First-principles data

HfSiO4 (I41/amd), Mn on Hf's site, charge -1, spin 2, about C2v symmetry, nucleus: Mn with 6 O at 1.97 to 2.22 Å, part of the defect and with the most spin | DD-PBE0 on HSE06 geometries (remark: transition-metal guests' couplings missed their lab check; the orbital term is left out, and may be large) | isotropic hyperfine constant a of ⁵⁵Mn: -157 MHz | uniaxial hyperfine parameter b of manganese-55 (defined by A∥ = a + 2b): -31.5 MHz
zinc blende Si₀.₅Ge₀.₅ (F4̄3m), manganese atom occupying a silicon lattice site, an ordered alloy, charge 0, spin 3/2, about C3v symmetry, nucleus: Mn with 4 Ge at 2.45 to 2.51 Å, part of the defect and with the most spin | r²SCAN on HSE06 geometries (remark: transition-metal guests' couplings missed their lab check; may be spin-contaminated; sensitive to the k-mesh; the orbital term is left out, and may be large) | isotropic hyperfine constant a of ⁵⁵Mn: 22.9 MHz | uniaxial hyperfine parameter b of manganese-55 (defined by A∥ = a + 2b): 13.0 MHz